First-principles data

We ran DFT-r2SCAN on Ni3Sc2Si2 (Pbam, No. 55) and found that its Ni–Si nearest-neighbor distance is 2.31 angstrom and its Sc–Si nearest-neighbor distance is 2.72 angstrom.
When F6InP (R-3m, No. 166) is calculated with DFT-r2SCAN, the P–F nearest-neighbor distance is 1.62 angstrom and the In–F nearest-neighbor distance is 3.07 angstrom.
When Sr2PtCuGa4 (Amm2) is calculated with DFT-r2SCAN, the Cu–Ga nearest-neighbor distance is 2.49 angstrom, the Pt–Ga nearest-neighbor distance is 2.57 angstrom, the Sr–Pt nearest-neighbor distance is 3.14 angstrom and the Sr–Cu nearest-neighbor distance is 3.15 angstrom.
We ran r2SCAN+rVV10 on Cs2NaYbBr6 (Fm-3m) and found that its Yb–Br nearest-neighbor distance is 2.73 angstrom, its Na–Br nearest-neighbor distance is 2.84 angstrom and its Cs–Br nearest-neighbor distance is 3.94 angstrom.
When Ca2CuRh3Sn4 (P-4m2, No. 115) is calculated with DFT-r2SCAN, the Rh–Sn nearest-neighbor distance is 2.58 angstrom, the Cu–Sn nearest-neighbor distance is 2.61 angstrom and the Ca–Rh nearest-neighbor distance is 3.41 angstrom.
We ran DFT-r2SCAN on ordered Sr0.5Ca0.5PdAs (P-3m1, No. 164) and found that its Pd–As nearest-neighbor distance is 2.46 angstrom, its Ca–Pd nearest-neighbor distance is 3.20 angstrom and its Sr–As nearest-neighbor distance is 3.32 angstrom.
We ran DFT-r2SCAN on AuMgZn4 (Cmcm, No. 63) and found that its distance between nearest zinc atoms is 2.59 angstrom, its Au–Zn nearest-neighbor distance is 2.62 angstrom and its Mg–Zn nearest-neighbor distance is 2.71 angstrom.
When EuH6N3Rb (C2/c, No. 15) is calculated with DFT-r2SCAN, the N–H nearest-neighbor distance is 1.02 angstrom, the Eu–N nearest-neighbor distance is 2.59 angstrom and the Rb–N nearest-neighbor distance is 3.06 angstrom.
When AgCuF6In (C2/c, No. 15) is calculated with r2SCAN+U, the Cu–F nearest-neighbor distance is 1.91 angstrom, the In–F nearest-neighbor distance is 2.07 angstrom and the Ag–F nearest-neighbor distance is 2.42 angstrom.
We ran r2SCAN+rVV10 on AgGaP2S6 (Pbca) and found that its P–S nearest-neighbor distance is 1.97 angstrom, its Ga–S nearest-neighbor distance is 2.27 angstrom and its Ag–S nearest-neighbor distance is 2.49 angstrom.
When C18H16Cl2N4O2S2 (P-1, No. 2) is calculated with r2SCAN+rVV10, the H–N nearest-neighbor distance is 1.02 angstrom, the C–H nearest-neighbor distance is 1.08 angstrom, the C–O nearest-neighbor distance is 1.23 angstrom, the C–N nearest-neighbor distance is 1.33 angstrom, the distance between nearest carbon atoms is 1.38 angstrom and the C–S nearest-neighbor distance is 1.68 angstrom.
When Ca3Cr3O16P4 (P-1, No. 2) is calculated with r2SCAN+U, the P–O nearest-neighbor distance is 1.51 angstrom, the Cr–O nearest-neighbor distance is 1.99 angstrom and the Ca–O nearest-neighbor distance is 2.30 angstrom.
When NiV2O4(SeO3)2 (P-1) is calculated with r2SCAN+U, the V–O nearest-neighbor distance is 1.63 angstrom, the Se–O nearest-neighbor distance is 1.66 angstrom and the Ni–O nearest-neighbor distance is 2.05 angstrom.
When Sr3Zn2Bi4 (C2/m) is calculated with r2SCAN+rVV10, the Zn–Bi nearest-neighbor distance is 2.76 angstrom and the Sr–Bi nearest-neighbor distance is 3.34 angstrom.
When C18H14N4O3 (P-1) is calculated with r2SCAN+rVV10, the H–O nearest-neighbor distance is 0.99 angstrom, the C–H nearest-neighbor distance is 1.08 angstrom, the C–N nearest-neighbor distance is 1.16 angstrom, the O–N nearest-neighbor distance is 1.30 angstrom, the C–O nearest-neighbor distance is 1.35 angstrom and the distance between nearest carbon atoms is 1.37 angstrom.
When As (P-3m1, No. 164) is calculated with r2SCAN+rVV10, the distance between nearest arsenic atoms is 2.48 angstrom.
When ScPd2Cu (Fm-3m) is calculated with DFT-r2SCAN, the Pd–Cu nearest-neighbor distance is 2.71 angstrom and the Sc–Pd nearest-neighbor distance is 2.71 angstrom.
When InIrNiZr (F-43m, No. 216) is calculated with DFT-r2SCAN, the Ni–In nearest-neighbor distance is 2.78 angstrom, the Zr–Ir nearest-neighbor distance is 2.78 angstrom and the Zr–Ni nearest-neighbor distance is 2.78 angstrom.
We ran DFT-r2SCAN on Mo7Ta (P4/mmm, No. 123) and found that its distance between nearest molybdenum atoms is 2.73 angstrom and its Ta–Mo nearest-neighbor distance is 2.75 angstrom.
We ran DFT-r2SCAN on RbLiBeH4 (P21/m) and found that its Be–H nearest-neighbor distance is 1.41 angstrom, its Li–H nearest-neighbor distance is 1.82 angstrom and its Rb–H nearest-neighbor distance is 2.74 angstrom.
We ran DFT-r2SCAN on PdPtSb (Pnma) and found that its Pd–Sb nearest-neighbor distance is 2.67 angstrom and its Pt–Sb nearest-neighbor distance is 2.67 angstrom.
We ran r2SCAN+rVV10 on Cl4Rb2Sr (Pbam, No. 55) and found that its Sr–Cl nearest-neighbor distance is 2.84 angstrom and its Rb–Cl nearest-neighbor distance is 3.22 angstrom.
We ran r2SCAN+rVV10 on Ca3ZnP (Pnma) and found that its Ca–P nearest-neighbor distance is 2.89 angstrom and its Ca–Zn nearest-neighbor distance is 3.03 angstrom.
When B3Mo3Ru (Cmcm, No. 63) is calculated with DFT-r2SCAN, the distance between nearest boron atoms is 1.83 angstrom, the Ru–B nearest-neighbor distance is 2.18 angstrom and the Mo–B nearest-neighbor distance is 2.29 angstrom.
When B2F3Gd3O6 (C2/c, No. 15) is calculated with DFT-r2SCAN, the B–O nearest-neighbor distance is 1.37 angstrom and the Gd–F nearest-neighbor distance is 2.28 angstrom.
When CuGa2MnRh4 (P4/mmm, No. 123) is calculated with DFT-r2SCAN, the Rh–Cu nearest-neighbor distance is 2.58 angstrom, the Rh–Ga nearest-neighbor distance is 2.58 angstrom and the Mn–Rh nearest-neighbor distance is 2.60 angstrom.
When AlOSc3 (P63/mmc, No. 194) is calculated with DFT-r2SCAN, the Sc–O nearest-neighbor distance is 2.21 angstrom and the Sc–Al nearest-neighbor distance is 3.09 angstrom.
When Ba2Se5TeZn (Cmc21, No. 36) is calculated with r2SCAN+rVV10, the Zn–Se nearest-neighbor distance is 2.39 angstrom, the Te–Se nearest-neighbor distance is 2.64 angstrom and the Ba–Se nearest-neighbor distance is 3.16 angstrom.
We ran DFT-r2SCAN on AuMg2SiSr (I4mm, No. 107) and found that its Au–Si nearest-neighbor distance is 2.51 angstrom, its Mg–Si nearest-neighbor distance is 2.75 angstrom and its Sr–Si nearest-neighbor distance is 3.36 angstrom.
We ran DFT-r2SCAN on AsMgNi2 (Cmcm, No. 63) and found that its Ni–As nearest-neighbor distance is 2.32 angstrom and its Mg–As nearest-neighbor distance is 2.68 angstrom.
When CeF6Li2 (P-31m, No. 162) is calculated with DFT-r2SCAN, the Li–F nearest-neighbor distance is 2.00 angstrom and the Ce–F nearest-neighbor distance is 2.18 angstrom.
We ran r2SCAN+U+rVV10 on (NH4)2VO(P2O7) (P4bm) and found that its N–H nearest-neighbor distance is 1.02 angstrom, its P–O nearest-neighbor distance is 1.50 angstrom and its V–O nearest-neighbor distance is 1.59 angstrom.